Calculated properties

thermal atomic layer deposition of Ir by sequential exposure of Ir(211) to (η⁵-C₅H₅)Ir(η⁴-C₄H₆) and H2, doses: 10 Pa for 2 s then 100 Pa for 10 s, with 5 s purges | a mean-field microkinetic model on RPBE//rev-vdW-DF2 (worse than guessing on published processes) (remark: this model missed its lab check; every site acts as a step edge in the model; the precursor already loosens a ligand as it lands; the model has no sink for the precursor's carbon, so any that stays limits growth; self-limited growth) | net Ir deposition per ALD cycle at 200 °C: 5.3 atoms/nm² | net Ir deposition per ALD cycle at 300 °C: 6.5 atoms/nm² | net Ir deposition per ALD cycle at 400 °C: 3.6 atoms/nm²